Calculated properties

rev-vdW-DF2 on r2SCAN+rVV10 geometries gives one N2 molecule in H-free a-SiO_xC_y with 9 at.% C (cell composition Si42C10O64) (remark: not checked against measurements; the glass is a bond-switching model; for the intact gas, which may also react with the glass) a solution energy at the lowest site (from the free gas, negative if bound, median over 5 cells) of -0.29 eV. r2SCAN on r2SCAN+rVV10 geometries predicts that one NO molecule in amorphous organosilicate dielectric (SiCOH) with a CH2 bridge fraction of 0.25 (model composition Si32C16O48H32) (remark: not checked against measurements; the glass is a bond-switching model; the search can miss sites where the gas takes an electron or reacts; in some cells a lower site may be missing) has a solution energy at the lowest site (from the free gas, negative if bound, median over 5 cells) of -0.12 eV. rev-vdW-DF2 on r2SCAN+rVV10 geometries predicts that one Cl2 molecule in low-k organosilicate glass (SiCOH) with a 2:3 CH3:Si ratio (Si27C18O45H54 supercell) (remark: not checked against measurements; the glass is a bond-switching model; for the intact gas, which may also react with the glass) has a solution energy at the lowest site (from the free gas, negative if bound, median over 5 cells) of -0.41 eV. PBE0-D3(BJ) on r2SCAN+rVV10 geometries predicts that one N2 molecule in a-Si4O5N2 (remark: not checked against measurements; a learned potential made the glass) has a solution energy at the lowest site (from the free gas, negative if bound, median over 5 cells) of -0.07 eV. PBE0-D3(BJ) on r2SCAN+rVV10 geometries predicts that one CH4 molecule in hydrogenated amorphous silicon carbonitride (SiCN:H) with 39% H (modelled as Si36N22C28H54) (remark: not checked against measurements; the glass is a bond-switching model) has a solution energy at the lowest site (from the free gas, negative if bound, median over 5 cells) of -0.30 eV. r2SCAN on r2SCAN+rVV10 geometries predicts that one He atom in a-SiO2 (remark: not checked against measurements; a learned potential made the glass) has a solution energy at the lowest site (from the free gas, negative if bound, median over 5 cells) of -0.01 eV. rev-vdW-DF2 on r2SCAN+rVV10 geometries gives one Ar atom in a-ZrO2 (remark: not checked against measurements; a learned potential made the glass) a solution energy at the lowest site (from the free gas, negative if bound, median over 5 cells) of 1.35 eV. r2SCAN on r2SCAN+rVV10 geometries predicts that one Ne atom in a-BN with sp² hybridization (remark: not checked against measurements; the glass is a bond-switching model; in some cells counted from a lower form of the glass) has a solution energy at the lowest site (from the free gas, negative if bound, median over 5 cells) of -0.07 eV. PBE0-D3(BJ) on r2SCAN+rVV10 geometries predicts that one H2 molecule in a-SiC:H with 42 at.% H (modeled as Si40C44H60) (remark: not checked against measurements; the glass is a bond-switching model) has a solution energy at the lowest site (from the free gas, negative if bound, median over 5 cells) of -0.13 eV. rev-vdW-DF2 on r2SCAN+rVV10 geometries predicts that one H2 molecule in a-C:H with 36 at.% H (modeled as C96H54) (remark: not checked against measurements; the glass is a bond-switching model) has a solution energy at the lowest site (from the free gas, negative if bound, median over 5 cells) of -0.16 eV. r2SCAN+rVV10 gives one N2 molecule in a-SiOCN containing 11 at.% H (Si40O40N18C10H14 cell) (remark: not checked against measurements; the glass is a bond-switching model; for the intact gas, which may also react with the glass) a solution energy at the lowest site (from the free gas, negative if bound, median over 5 cells) of -0.30 eV and a solution energy at the lowest site with zero-point energy (from the free gas, negative if bound, median over 5 cells) of -0.28 eV. r2SCAN on r2SCAN+rVV10 geometries gives one HF molecule in hydrogenated amorphous silicon carbonitride (SiCN:H) with 21% H (modelled as Si46N32C26H28) (remark: not checked against measurements; the glass is a bond-switching model; for the intact gas, which may also react with the glass) a solution energy at the lowest site (from the free gas, negative if bound, median over 5 cells) of -0.60 eV. r2SCAN+rVV10 gives one Ar atom in a-HfSiO4 (remark: not checked against measurements; a learned potential made the glass) a solution energy at the lowest site (from the free gas, negative if bound, median over 5 cells) of -0.25 eV and a solution energy at the lowest site with zero-point energy (from the free gas, negative if bound, median over 5 cells) of -0.24 eV.